First-principles data

DD-r²SCAN run on monoclinic HfO2 [P2_1/c, no. 14], Lu_Hf-S_O complex, most favourable atomic arrangement for each defect charge (remark: not checked against measurements) finished: charge-state transition level (+1/+3) referenced to the VBM = 2.11 eV, rate of change with pressure of ET − EV for the (+3/+1) level = 19 meV/GPa, ∂(E_CBM − ε(+3/+1))/∂P = -12 meV/GPa